Zn adatom on free-standing 1L 1H-WSe2 with a V_W + 3V_Se defect complex of adjacent sites, cut from the upper face | RPBE on r2SCAN+rVV10 geometries (remark: not checked against measurements; leaving the opening costs more) | through-sheet diffusion barrier from above, starting at the landing site: 0.32 eV | energy barrier for penetration through the sheet from below, measured from the landing site: 0.14 eV
HZO (HfZrO4) [#7], substitutional C impurity at the O site next to a substitutional Sr impurity at the Hf site (CO–SrHf), polar orthorhombic phase, Hf and Zr in alternate (001) planes, charge -1, spin 1/2, on the O site with 2 Hf and 1 Zr at a mean 2.11 Å, about C1 symmetry, nucleus: C with 1 O at 1.45 Å, 1 Zr at 2.17 Å, 2 Hf at 2.17 to 2.86 Å and 1 Sr at 2.61 Å, part of the defect and with the most spin | r2SCAN on HSE06 geometries | atomic spin population (Voronoi partitioning): 0.697 electrons
tetragonal dititanium nitride (Ti2N) [#136], In diffusing interstitially | RPBE on r2SCAN geometries (remark: not checked against measurements; a lower, disordered structure isn't counted) | migration energy along [001]: 0.27 eV | 3D migration barrier: 1.87 eV | dissolution energy of In at the rate-limiting saddle point (reference: bulk indium): 6.94 eV
zinc-blende InSb [F-43m], interstitial K, with the pure elements as reservoirs | rev-vdW-DF2 with HSE06 band edges (remark: an unsure finite-size correction; a lower state may be missing; not checked against measurements) | formation energy with the Fermi level at midgap: -0.07 eV | equilibrium charge state for a mid-gap Fermi level: 1 e
bare, unpassivated (10-10) AlN, N atom (in C9H17N2Zr; bonded to 2 C and Zr, and to Al of the surface; one of 2 alike) of reacted ZrCp(NMe2)3 (split into C9H17N2Zr (on Al and N) and C2H6N (on Al)), coverage 0.59 per nm² | r2SCAN+rVV10 (remark: other products may be lower) | length of the shortest nitrogen–carbon bond: 1.48 Å | longest N–C bond: 1.49 Å | internuclear distance of the nitrogen-zirconium bond: 2.35 Å | nitrogen–aluminum bond distance to the surface: 1.99 Å | Δz above the uppermost heavy atom of the adsorbate-free surface: 1.9 Å
cubic hafnium carbide (HfC) [#225], substitutional Mo impurity at the Hf site (MoHf), rich limits set by the pure elements or spontaneous vacancies, ignoring other compounds | PBEsol on r2SCAN geometries (remark: not checked against measurements) | solution energy of Mo under Hf-rich conditions, relative to bulk Mo: 1.20 eV | solution energy of Mo under C-rich conditions, relative to bulk Mo: -0.01 eV
gaseous SnCl3(OMe), name: trichloro(methoxo)tin | binary-encounter-Bethe (BEB) theory on G0W0 levels//ωB97X-D3(BJ) (remark: not checked against measurements) | Maxwellian EII rate coefficient at kT_e = 2 eV: 2.5e-16 m³/s | Maxwellian EII rate coefficient at kT_e = 3 eV: 2.7e-15 m³/s | Maxwellian EII rate coefficient at kT_e = 5 eV: 2.1e-14 m³/s | Maxwellian EII rate coefficient at kT_e = 10 eV: 1.2e-13 m³/s
amorphous In-Zn oxide (In:Zn = 2:1), In atom (bonded to 5 O; 2.93 Å from the defect) at an O vacancy (charge +2; the missing O was bonded to 2 In and 1 Zn; nearest metals Zn at 1.5 Å, In at 2.1 Å, Zn at 2.7 Å, In at 2.9 Å and Zn at 3.1 Å) | r²SCAN (remark: not checked against measurements; a learned potential made the glass; without the cell's charged background, about 0.2 eV higher per unit of positive charge; with the core hole its sign may differ) | initial-state contribution to the In 1s binding energy shift from the average over In atoms in the defect-free film: 0.15 eV | initial-state In 1s core-level binding energy shift relative to the same atom in the defect-free structure: -0.15 eV
amorphous In-Zn oxide (In:Zn = 1:2), O atom (of a hydroxyl; neighbours Zn at 2.04 Å (which has 4 O), In at 2.16 Å (6 O), Zn at 2.20 Å (5 O); H at 0.974 Å; 0.97 Å from the defect) at interstitial H (charge +1; as a hydroxyl; nearest metals Zn at 2.4 Å, Zn at 2.5 Å, Zn at 2.5 Å, In at 2.6 Å and Zn at 2.6 Å) | LAK with a full core hole on r2SCAN geometries (remark: such values missed their lab check; a learned potential made the glass) | defect-induced shift of the same atom's O K-edge onset: 2.11 eV | O K-edge absorption centroid shift relative to the same atom without the defect: 0.96 eV
Ba-doped antipolar orthorhombic Pbca Hf0.5Zr0.5O2 with 3.12% Ba on the cation sites and 1.56% charge-compensating O vacancies on the O sites, clamped to the polar phase's (111) plane at 0% biaxial strain, in its own lowest orientation, one quasi-random Zr16Hf15BaO63 cell | r2SCAN+rVV10 | effective coordination number of Ba: 7.3 | average bond length of Ba: 2.624 Å | effective coordination number of Hf: 6.7 | average bond length of Hf: 2.131 Å | effective coordination number of Zr: 6.7 | average bond length of Zr: 2.149 Å
interstitial O near the interface of Al2SiO5 on GaN(0001), 4.6 Å into the amorphous Al2SiO5 from interface 2, the N face, (000-1), of GaN against Al2SiO5, bonded to 2 Al + 1 O at charge 0, bonded to 2 Al at charge -2, Fermi level at the VBM of GaN, against O2 molecules | HISS (remark: one site in one model; includes a wider rearrangement of the stack; the defect moves or rebonds away from this site; its depth differs with its charge; not checked against measurements) | ΔH_f (q = -2): 4.13 eV
a-InGaZnO4 cooled at a rate of 270 × 10¹² K/s, Ga atom (bonded to 4 O; 3.25 Å from the defect) at interstitial H (charge +1; as a hydroxyl; nearest metals Zn at 2.3 Å, Zn at 2.5 Å, Ga at 2.7 Å, Ga at 3.0 Å and In at 3.0 Å) | LAK on r2SCAN geometries (remark: such values missed their lab check; a learned potential made the glass) | C_Q(⁷¹Ga): -23.1 MHz